First-principles data

orthorhombic Mg₃Zn₂ (space group No. 71), (100) surface plane, d_slab = 8.8 Å / HSE06 (remark: doubtful: it includes the strain energy of another functional's geometry) / surface energy: 0.85 J/m2